r2SCAN+rVV10 gives InBH4 (space group F-43m) a ΔEf of 0.03 eV per atom.
r²SCAN predicts that Ta5C4N (space group P63/mmc) has a ρ_calc of 14.47 g cm⁻³, an energy relative to competing phases of 57 meV per atom, a cohesive energy (E_coh) of 8.27 eV per atom and a D(EF) of 0.26 per eV per atom.
r²SCAN gives orthorhombic magnesium silicon nitride (space group Pna21) a volume per atom of 10.6 A^3/atom.
r2SCAN+rVV10 predicts that Ba3Sc4O9 (space group R-3) has a bulk modulus K of 135 GPa.
r²SCAN gives Ru4YCsGe2As2 (space group P4/mmm) a total magnetic moment per atom of 0.00 μB/atom.
HSE06 predicts that Li2Ba3(O2)4 (space group P-1) has a total magnetic moment per atom of 0.00 μB/atom.
r2SCAN+rVV10 gives Ag8SrBa3Si4S16 (space group F222) a calculated bandgap of 1.26 eV.
r²SCAN gives GaZrSi (space group Cmcm) a ρ_calc of 6.04 g cm⁻³, an energy relative to competing phases of 61 meV per atom, a cohesive energy (E_coh) of 5.00 eV per atom and a D(EF) of 0.30 per eV per atom.
r2SCAN+rVV10 predicts that Na5TlC12(BH4)2 (space group P-3m1) has a volume per atom of 11.3 A^3/atom.
r2SCAN+rVV10 gives CdBrCl (100) (space group Pnma) a semilocal ionisation potential IP = E_vac − EV of 7.76 eV and a semilocal EA of 4.61 eV.
r²SCAN predicts that Bi8Pb4TlNi4 (10-1) (space group Pm) (ISPIN = 1) has a surface energy per unit area of 0.15 J/m^2.
r²SCAN gives interstitial Ag in Li8Cd4InSn2SbTe16 (space group Pm) (remark: with one Li atom pushed out of its site, may include the filling of a band) an E_bind (single Ag interstitial) of 0.08 eV.
r²SCAN predicts that Ti5C3N (space group R3m) has a ρ_calc of 4.85 g cm⁻³, an energy relative to competing phases of 98 meV per atom, a cohesive energy (E_coh) of 6.78 eV per atom and a D(EF) of 0.35 per eV per atom.
r2SCAN+rVV10 gives ZnBiF7 (space group Pmma) a ρ_calc of 4.91 g cm⁻³, an energy relative to competing phases of 31 meV per atom and a cohesive energy (E_coh) of 3.35 eV per atom.
r2SCAN+rVV10 predicts that NbTi17Ba5CsSb24 (space group Fmm2) has a volume per atom of 24.8 A^3/atom.
r2SCAN+rVV10 predicts that Al5HgMg2BiTe9 (space group P1) has a ρ_calc of 5.00 g cm⁻³, an energy relative to competing phases of 34 meV per atom and a cohesive energy (E_coh) of 3.23 eV per atom.